DFT results

formula, symmetry, case, theory, remark, result
RuIr, P4/mmm, -, GGA-PBE, -, D(E) averaged from about 0.4 eV below to about 0.4 eV above E_F 0.965 states/eV per atom
HfTi3Si4, Pmmm, -, WC, -, D(E) averaged from about 0.4 eV below to about 0.4 eV above E_F 0.567 states/eV per atom
Fe2Co3, I4/mmm, "neutral Co vacancy (8-fold site), 25-atom cell", GGA-PBE, -, D(E) averaged from about 0.4 eV below to about 0.4 eV above E_F 0.799 states/eV per atom; spin polarisation in the vicinity of the Fermi level -59.63 %; net μ_spin per cell 50.89 μ_B; maximum local spin moment 2.756 μ_B
Pt2SSe3, P3m1, "Br_Se (site 1 of 3), sublattice concentration 1/12", optB88-vdW, -, D(E) averaged from about 0.4 eV below to about 0.4 eV above E_F 0.288 states/eV per atom
WAsBr, Pm, -, LDA, -, D(E) averaged from about 0.4 eV below to about 0.4 eV above E_F 0.448 states/eV per atom
Si7C, P-43m, "neutral Si_C, 32 atoms/cell", LDA, -, D(E) averaged from about 0.4 eV below to about 0.4 eV above E_F 0.059 states/eV per atom
HfSSe, P-6m2, "Te_Se, sublattice concentration 1/8", PW91, "doubtful: the average over energy may be far from the value at the Fermi level itself, and can even change the other way", D(E) averaged from about 0.4 eV below to about 0.4 eV above E_F 0.260 states/eV per atom
Zr2TiPtSi4, Pm, "Nb_Zr (15-fold site), dopant: Nb, 12.5%", GGA-PBE, -, D(E) averaged from about 0.4 eV below to about 0.4 eV above E_F 0.533 states/eV per atom
Hf2CN, R-3m, -, GGA-PBE, -, D(E) averaged from about 0.4 eV below to about 0.4 eV above E_F 0.204 states/eV per atom
TaWSe2Te2, P3m1, "I substituting for Te (next to 3 W), 25% I", rev-vdW-DF2, -, D(E) averaged from about 0.4 eV below to about 0.4 eV above E_F 0.637 states/eV per atom
IrNiSi2, Pmn21, "neutral Va_Si (site 2 of 2), 32 atoms/cell", GGA-PBE, -, D(E) averaged from about 0.4 eV below to about 0.4 eV above E_F 0.322 states/eV per atom
InGaNAs, P3m1, "neutral Va_As, 36 atoms/cell", r²SCAN, -, D(E) averaged from about 0.4 eV below to about 0.4 eV above E_F 0.090 states/eV per atom
Ni4As3Se5, R3, "neutral As_Ni (next to 3 As and 3 Se), 24 atoms/cell", GGA-PBEsol, -, D(E) averaged from about 0.4 eV below to about 0.4 eV above E_F 0.501 states/eV per atom
tetragonal BaFe2As2, -, "Co_Fe, dopant: Co, 10%", GGA-PBEsol, -, D(E) averaged from about 0.4 eV below to about 0.4 eV above E_F 0.754 states/eV per atom
RuNiGe4, R-3m, "neutral Ru_Ni, 24 atoms/cell", revPBE, -, D(E) averaged from about 0.4 eV below to about 0.4 eV above E_F 0.512 states/eV per atom
γ-Fe2SiO4, Fd-3m, "Al substituting for Si, 1 in 4", GGA-PBE, -, D(E) averaged from about 0.4 eV below to about 0.4 eV above E_F 0.356 states/eV per atom; spin polarisation in the vicinity of the Fermi level -98.96 %; net μ_spin per cell 33 μ_B; maximum local spin moment 3.674 μ_B
Sc2Pt3Si2, Pbam, -, WC, -, D(E) averaged from about 0.4 eV below to about 0.4 eV above E_F 0.233 states/eV per atom
YCuAs2, P4/nmm, "Si substituting for As (8-fold site), 1 in 16", GGA-PBE, -, D(E) averaged from about 0.4 eV below to about 0.4 eV above E_F 0.210 states/eV per atom
CoRuCuAl, I-4m2, "Ga_Cu, sublattice concentration 1/8", r²SCAN, -, D(E) averaged from about 0.4 eV below to about 0.4 eV above E_F 0.599 states/eV per atom; spin polarisation in the vicinity of the Fermi level -24.86 %; net μ_spin per cell 21.14 μ_B; maximum local spin moment 1.840 μ_B
TiZrCN, R3m, -, r²SCAN, -, D(E) averaged from about 0.4 eV below to about 0.4 eV above E_F 0.289 states/eV per atom
NbMoSSe3, P3m1, -, TPSS, doubtful, D(E) averaged from about 0.4 eV below to about 0.4 eV above E_F 0.413 states/eV per atom
frohbergite (FeTe2), -, -, GGA-PBE, -, D(E) averaged from about 0.4 eV below to about 0.4 eV above E_F 0.317 states/eV per atom
Ni2In-type Zr2Al, -, "neutral Va_Zr (11-fold site), 36 atoms/cell", GGA-PBE, -, D(E) averaged from about 0.4 eV below to about 0.4 eV above E_F 0.967 states/eV per atom
AgMgZn, Cmcm, -, r²SCAN, -, D(E) averaged from about 0.4 eV below to about 0.4 eV above E_F 0.266 states/eV per atom; maximum zone-centre phonon frequency ω_max of the modelled cell 354.0 cm⁻¹
CuGaS2, Cm, at a (10-10) biaxial strain of -1%, r²SCAN, -, D(E) averaged from about 0.4 eV below to about 0.4 eV above E_F 0.107 states/eV per atom
AuCu2Sn, Amm2, "neutral Va_Sn (site 2 of 2), 32 atoms/cell", BLYP, -, D(E) averaged from about 0.4 eV below to about 0.4 eV above E_F 0.331 states/eV per atom
TiVSi4, Pm, -, GGA-PBE, -, D(E) averaged from about 0.4 eV below to about 0.4 eV above E_F 0.498 states/eV per atom
Au5Sb, R32, "Bi substituting for Sb, 1 in 4", rev-vdW-DF2, -, D(E) averaged from about 0.4 eV below to about 0.4 eV above E_F 0.284 states/eV per atom
NdB6, Pm-3m, -, LAK, doubtful, D(E) averaged from about 0.4 eV below to about 0.4 eV above E_F 0.479 states/eV per atom
Rh, Fm-3m, -, LDA, -, D(E) averaged from about 0.4 eV below to about 0.4 eV above E_F 1.339 states/eV per atom
GeSi3C3Sn, Pm, "B_C (site 1 of 6), dopant: B, 8.33%", GGA-PBE, -, D(E) averaged from about 0.4 eV below to about 0.4 eV above E_F 0.080 states/eV per atom
Hf3Co3Ge2Si, P-6, -, GGA-PBE, -, D(E) averaged from about 0.4 eV below to about 0.4 eV above E_F 0.601 states/eV per atom; spin polarisation in the vicinity of the Fermi level 4.37 %